Task: estimate the PBE result for SnGe4Si (Imm2) (+2% biaxial strain in the (001) plane) (remark: doubtful).
Answer: E_strained − E_unstrained 6.285 meV per atom

Task: estimate the EAM (force field) result for AgCuAl3 (Cm) (+2.4% uniaxial strain along [100]) (remark: doubtful: it relaxed to a cell whose proportions differ from the given one's by over 8%).
Answer: E_strained − E_unstrained 3.001 meV per atom and uniaxial stress σ (positive in tension) 2.362 GPa

Task: estimate the PET-MAD-S 1.6 (machine-learned potential) result for B8N7P (Cm) (uniaxial strain ε = -0.8% along [100]).
Answer: E_strained − E_unstrained 1.052 meV per atom and uniaxial stress σ (positive in tension) -6.492 GPa

Q: What does GFN1-xTB (tight binding) give for 10H-SiC (P3m1) (+2% uniaxial strain along [1-100])?
A: The E_strained − E_unstrained is 4.870 meV per atom and the uniaxial stress σ (positive in tension) is 6.900 GPa.

Task: estimate the PBEsol result for a 2D form of Bi2Te3 (isotropic in-plane strain of +2%).
Answer: E_strained − E_unstrained 5.036 meV per atom and mean in-plane stress (σ_xx + σ_yy)/2 (negative in compression) 1.323 N/m

Q: What does PBE+D3(BJ) give for cubic LaAlO3 (Pm-3m) (+0.5% biaxial strain in the (001) plane)?
A: The E_strained − E_unstrained is 0.591 meV per atom and the average in-plane normal stress (+ tensile, − compressive) is 1.888 GPa.

Task: estimate the PBEsol result for Hg3STe2 (P3m1) (uniaxial strain ε = +1.5% along [0001]).
Answer: E_strained − E_unstrained 1.217 meV per atom and uniaxial stress σ (positive in tension) 0.856 GPa

Q: What does PET-OMat-S (machine-learned potential) give for CoRhRuTa (Pmmm) (+3% strain along the [010] axis, no transverse cell relaxation)?
A: The E_strained − E_unstrained is 12.24 meV per atom and the uniaxial stress σ (positive in tension) is 9.090 GPa.

Task: estimate the PET-MAD-S 1.6 (machine-learned potential) result for NbTaLi2O6 (C2) (uniaxial strain ε = +1% along [001]).
Answer: E_strained − E_unstrained 0.405 meV per atom and uniaxial stress σ (positive in tension) 1.073 GPa

Task: estimate the PBE result for β-tin Si (uniaxial strain ε = +2.4% along [110]) (remark: doubtful).
Answer: E_strained − E_unstrained 4.914 meV per atom

Task: estimate the SevenNet-l3i5 (machine-learned potential) result for BiOF (R-3m) (-3.6% (0001) biaxial strain, out-of-plane dimension fixed).
Answer: E_strained − E_unstrained 24.60 meV per atom and average in-plane normal stress (+ tensile, − compressive) -7.435 GPa

Q: What does PBEsol give for ZrSrO3 (Pnma) (uniaxial strain ε = -3% along [010])?
A: The E_strained − E_unstrained is 9.858 meV per atom and the uniaxial stress σ (positive in tension) is -7.759 GPa.